DFT results

an isolated pair of neutral B and Kr atoms, lowest electronic state found, spin-unrestricted by scalar-relativistic r²SCAN → net number of unpaired spins (2.6 Å apart) 1, net number of unpaired spins (2.8 Å apart) 1, net number of unpaired spins (3 Å apart) 1
pair of neutral Br and I atoms in vacuum, unrestricted formalism, lowest electronic state obtained by scalar-relativistic r²SCAN → net number of unpaired spins (0.7 Å apart) 0.00, net number of unpaired spins (0.8 Å apart) 0.00, net number of unpaired spins (0.9 Å apart) 0.00, net number of unpaired spins (1 Å apart) 0.00, net number of unpaired spins (1.1 Å apart) 0.00, net number of unpaired spins (1.2 Å apart) 0.00
pair of neutral P and Se atoms in vacuum, unrestricted formalism, lowest electronic state obtained by scalar-relativistic r²SCAN → net number of unpaired spins (1.1 Å apart) 1, net number of unpaired spins (1.2 Å apart) 1, net number of unpaired spins (1.3 Å apart) 1, net number of unpaired spins (1.4 Å apart) 1, net number of unpaired spins (1.5 Å apart) 1, net number of unpaired spins (1.6 Å apart) 1
pair of neutral Ar and Tc atoms in vacuum, unrestricted formalism, lowest electronic state obtained by scalar-relativistic PBE0 (remark: unlike r2SCAN's) → net number of unpaired spins (2 Å apart) 3
pair of neutral Tc and Bi atoms in vacuum, unrestricted formalism, lowest electronic state obtained by scalar-relativistic MP2 (remark: unlike r2SCAN's) → net number of unpaired spins (0.5 Å apart) 2, net number of unpaired spins (1 Å apart) 0.00, net number of unpaired spins (1.1 Å apart) 0.00, net number of unpaired spins (1.2 Å apart) 0.00, net number of unpaired spins (1.8 Å apart) 0.00, net number of unpaired spins (2 Å apart) 0.00
pair of neutral Zr and Ru atoms in vacuum, unrestricted formalism, lowest electronic state obtained by scalar-relativistic MP2 (remark: less sure, as one determinant describes the pair poorly; unlike r2SCAN's) → net number of unpaired spins (0.45 Å apart) 0.00
an isolated pair of neutral Fe and Sr atoms, lowest electronic state found, spin-unrestricted by scalar-relativistic Hartree-Fock (remark: unlike r2SCAN's) → net number of unpaired spins (1.6 Å apart) 4, net number of unpaired spins (1.8 Å apart) 4, net number of unpaired spins (2 Å apart) 4, net number of unpaired spins (2.2 Å apart) 4
pair of neutral Be and Sr atoms in vacuum, unrestricted formalism, lowest electronic state obtained by scalar-relativistic CCSD(T) (remark: unlike r2SCAN's) → net number of unpaired spins (0.3 Å apart) 2